PBEsol gives Hf_Fe in B2 FeAl (1 of 16 replaced) (remark: doubtful) a net spin moment of the cell of 7.589 μB.
r2SCAN gives Ti_V[0] in a sheet of TiV2Se6 (27-atom host supercell, chemical potentials taken from the elemental phases) a defect formation energy of -1.31 eV.
r2SCAN predicts that Cd substituting for Au in YbAu4 in C2/m (1 in 24) (remark: doubtful: two programs disagree under PBEsol) has a density of states within about 0.4 eV of the Fermi level of 3.027 states/eV per atom.
EAM (force field) predicts that the (11-20) CoCu6Al surface in R-3m (8.0 Å thick film) has a surface energy of 1.52 J/m².
PBEsol gives a neutral Au vacancy (10-fold site) in Au2Al in Cmc21 (36-atom cell, Al-rich) a defect formation energy of 0.42 eV.
optB86b-vdW predicts that Sb_S (site 6 of 6) in HfZrTiS6 in P3m1 (1 of 24 replaced) (remark: doubtful: the moment doesn't fit the electron count, so bands are partly filled on this k-mesh) has a net spin moment of the cell of 0.540 μB and a largest spin moment on one atom of 0.103 μB.
PBEsol predicts that Ca2Zn3Al in P63/mmc has a volume of 19.4 Å³ per atom.
r2SCAN gives S_N (site 2 of 4) in Y6ScGaN8 in R-3m (1 of 24 replaced) a lattice constant a of 3.410 Å, a lattice constant c of 65.87 Å, a mean distance from the doped site to its 6 nearest neighbours of 2.609 Å and a change in volume per atom of 1.817 %.
HSE06 predicts that the (010) Pt3In2Sb surface in Cmcm (7.1 Å thick film) (remark: doubtful: it includes the strain energy of another functional's geometry) has a surface energy of 0.89 J/m².
MACE-MPA-0 (machine-learned potential) predicts that Fe10SnPb in C2/m has an energy of formation of 0.17 eV per atom.
PBEsol+DMFT gives Sc_Mg[0] in MgScCrS4 in Imma (28-site supercell) a largest lasting moment of a d shell in the paramagnet of 3.441 μB and a largest instantaneous moment of a d shell of 3.612 μB.
HSE06+D3(BJ) gives V_Se[0] (site 1 of 4) in Hf3Se4Te2 in P3m1 (36-atom host supercell, chemical potentials taken from the elemental phases) (remark: doubtful: it includes the strain energy of another functional's geometry) a defect formation energy of 4.82 eV.
PBEsol gives V_Sc[0] (8-fold site) in Sc5Ir3 in P63/mcm (Ir-rich environment, 32 atoms per supercell) a defect formation energy of 0.80 eV.
LDA+U predicts that the (110) Rb2VF2Cl4 surface in C2/m (22.4 Å thick film) has a net moment of 0.11 μB per atom.
PET-OMAD-S (machine-learned potential) gives Vac_Mg[0] in MgV2Ga4 in I4/mmm (28-atom host supercell, chemical potentials taken from the elemental phases) a defect formation energy of 0.55 eV.
r2SCAN gives C_Ni[0] in Y2NiCuC in P4/mmm (30-site supercell) a mean outward shift of the defect site's first shell of neighbours of -0.453 Å and a largest shift of a host atom of 0.453 Å.